First-principles data

Ge2Si (space group Pmn21), (100) surface, 7.8 Å film, hydrogen-capped; SCAN (remark: doubtful: it includes the strain energy of another functional's geometry); γ (relative to bulk and molecular H2): 0.283 J m-2
TiS2, V substituting for Ti in a sheet, 1 in 12; GGA-PBE (remark: doubtful); WF: 5.76 eV
InSb3Se2Te4 (space group Pm, No. 6); PBE+D3(BJ); mean interlayer distance: 9.652 angstrom
CdAs2O6 (space group P-31m), neutral O vacancy, 27-atom cell; GGA-PBEsol; mean radial shift ⟨Δr⟩ of the defect's first neighbours (negative if inward): -0.060 angstrom; maximum displacement of a host atom from its unrelaxed position: 0.147 angstrom
ordered GaAs0.25P0.75 (space group P-43m, No. 215); GFN1-xTB (tight binding); atomic volume: 22.9 Å³/atom
WMoSTe3 (space group P3m1), neutral S vacancy, 24-atom cell; rVV10 (remark: doubtful); total spin moment per cell: 0.125 μ_B; max. atomic spin moment ms: 0.036 μ_B
wurtzite CdTe (space group P6_3mc, No. 186), (11-20) facet, thickness t = 7.0 Å; HSE06@PBE; conduction band minimum below the vacuum level: 3.52 eV; vs measured: CdTe (cubic, F-43m): electron affinity = 4.28 eV
TaSi4C5 (space group Imm2), P substituting for Si (site 2 of 2), 12.5% P; GFN1-xTB (tight binding) (remark: doubtful: the cells may differ in a second way, such as a distortion that only some of them made, so their differences needn't come from the stated change); D(E) averaged from about 0.4 eV below to about 0.4 eV above EF: 0.200 states/eV per atom
SiGe5C6 (space group P31m), (10-10) surface, 4.8 Å film; DFT-LDA; ionization potential: 5.03 eV
hcp Pd (space group P63/mmc), (10-10) surface, 7.1 Å film; GGA-PBEsol; surface formation energy: 1.69 J m-2; vs measured: Pd (fcc, Fm-3m): mean surface energy = 2.1 J/m²
SiC (space group P-6m2); GLLB-SC; computed energy band gap: 1.38 eV; vs measured: SiC (6H, P63mc): band gap = 3.02 eV (indirect)
BaS (space group P6_3/mmc, No. 194), (11-20) facet, thickness t = 8.7 Å; r²SCAN; mean nearest-neighbour (NN) spacing: 3.050 angstrom; film thickness measured between the outermost atomic centers: 6.328 angstrom; shortest nearest-neighbor distance: 3.033 angstrom
ordered Ba0.5Sr0.5FI (space group P2_1/m, No. 11), (010) facet, thickness t = 6.8 Å; HSE06@PBE; computed direct band gap: 4.963 eV
NbSi7C8 (space group P3m1, No. 156), Ga at the Si position (Ga_Si) (site 6 of 7), doped with 4.76% gallium; DFT-LDA (remark: doubtful); avg. dopant–NN distance (4 neighbors): 2.017 angstrom
zinc-blende GaSb (space group F-43m), (110) surface, 17.1 Å film; WC; conduction band minimum below the vacuum level: 4.05 eV; vs measured: electron affinity = 4.06 eV (single crystal, (110) face, photoelectric threshold minus gap)
ordered Ba0.5Sr0.25Ca0.25TiO3 (space group Imm2, No. 44); DFT-LDA; ρ: 5.493 g/cm³; mean nearest-neighbour (NN) spacing: 2.042 angstrom; lattice parameter a: 5.522 angstrom; unit-cell edge length b: 15.53 angstrom; c-axis lattice parameter: 5.541 angstrom; average distance from Sr to its 12 nearest neighbors: 2.725 angstrom